{"compound": "BiCa2K2As", "space_group": "P4mm, tetragonal", "system": "+1.5% (001) biaxial strain", "method": "r2SCAN+D3(BJ)-ATM", "⟨ε_∞⟩": 5.775, "long-wavelength refractive index n_∞ averaged over polarisation directions": 2.403}
{"compound": "Ba4P2O", "space_group": "Cmce", "system": "+1% biaxial strain in the (001) plane", "method": "DFT (PBEsol)", "remark": "doubtful", "⟨ε_∞⟩": 8.428, "long-wavelength refractive index n_∞ averaged over polarisation directions": 2.903}
{"compound": "ordered Cd0.5Zn0.5S0.75Se0.25", "space_group": "Pm, monoclinic", "method": "r2SCAN+D4", "⟨ε_∞⟩": 5.653, "long-wavelength refractive index n_∞ averaged over polarisation directions": 2.378}
{"compound": "La2C2SO", "space_group": "Cm, monoclinic", "method": "r2SCAN+D3(BJ)", "⟨ε_∞⟩": 4.824, "long-wavelength refractive index n_∞ averaged over polarisation directions": 2.196}
{"compound": "InNa2AsIBr5", "space_group": "P1, triclinic", "method": "DFT (PBEsol)", "remark": "doubtful", "⟨ε_∞⟩": 6.377, "long-wavelength refractive index n_∞ averaged over polarisation directions": 2.525}
{"compound": "ZnGa2SnN4", "space_group": "I-4", "method": "DFT (PBEsol)", "remark": "doubtful", "⟨ε_∞⟩": 7.386, "long-wavelength refractive index n_∞ averaged over polarisation directions": 2.718}
{"compound": "Ca2Y2AgAuTe6", "space_group": "Amm2", "system": "+2% biaxial strain in the (001) plane, other dimensions held", "method": "DFT (r2SCAN)", "remark": "doubtful", "⟨ε_∞⟩": 8.655, "long-wavelength refractive index n_∞ averaged over polarisation directions": 2.942}
{"compound": "cadmium(II) selenide", "space_group": "R3m, rhombohedral", "system": "lattice parameters set to CdS values", "method": "DFT (r2SCAN)", "⟨ε_∞⟩": 6.273, "long-wavelength refractive index n_∞ averaged over polarisation directions": 2.505, "measured": "unstrained CdSe (P63mc): electronic permittivity 6.2, refractive index 2.42 (wavelengths above 8 um)"}